amorphous oxide with a metal composition of In:Ga:Zn = 10:1:1, metal with a share of the trapped electrons at an O vacancy holding one H (charge -1; with two electrons trapped on metals) by r²SCAN ΔSCF (remark: not checked against measurements; a learned potential made the glass; most sites may ionize in a larger cell; some sites aren't minima in HSE06; some sites include a lasting rearrangement of the glass; most sites are probably less stable than at charge +1) -> dispersion (1 s.d.) of gallium 2p core-level shifts among the 7 such sites occupied by gallium 0.22 eV, dispersion (1 s.d.) of indium 3d core-level shifts among the 33 such sites occupied by indium 0.24 eV
amorphous Ga2O3 (a-Ga2O3), nearest metal to an H on metal at an O vacancy holding one H (charge -1; with two electrons trapped on metals) by LAK ΔSCF on r²SCAN geometries (remark: not checked against measurements; a learned potential made the glass; some sites aren't minima in HSE06; some sites include a lasting rearrangement of the glass) -> dispersion (1 s.d.) of gallium 2p core-level shifts among the 24 such sites occupied by gallium 0.30 eV
amorphous In-Ga-Zn oxide (In:Ga:Zn = 1:1:2), metal with a share of the trapped electrons at interstitial H (charge -1; with two electrons trapped on metals) by LAK ΔSCF on r²SCAN geometries (remark: not checked against measurements; a learned potential made the glass; some sites may ionize in a larger cell; some sites aren't minima in HSE06; most sites include a lasting rearrangement of the glass; most sites are probably less stable than at charge +1) -> dispersion (1 s.d.) of gallium 2p core-level shifts among the 8 such sites occupied by gallium 0.08 eV
amorphous oxide with a metal composition of In:Ga:Zn = 1:4:1, nearest metal to an H on metal at an O vacancy holding one H (charge +1) by r²SCAN ΔSCF (remark: not checked against measurements; a learned potential made the glass) -> dispersion (1 s.d.) of gallium 2p core-level shifts among the 21 such sites occupied by gallium 0.31 eV
In-Ga-O in the amorphous phase (In:Ga at. ratio 1:5), nearest metal to an H on metal at an O vacancy holding two H (charge +2) by r²SCAN ΔSCF (remark: not checked against measurements; a learned potential made the glass; some sites include a lasting rearrangement of the glass) -> dispersion (1 s.d.) of gallium 2p core-level shifts among the 9 such sites occupied by gallium 0.23 eV
low-density amorphous InGaZnO4 (4.75 g/cm³), nearest metal to an H on metal at an O vacancy holding one H (charge -1; with two electrons trapped on metals) by r²SCAN ΔSCF (remark: not checked against measurements; a learned potential made the glass; most sites may ionize in a larger cell; some sites include a lasting rearrangement of the glass; most sites are probably less stable than at charge +1) -> dispersion (1 s.d.) of gallium 2p core-level shifts among the 17 such sites occupied by gallium 0.27 eV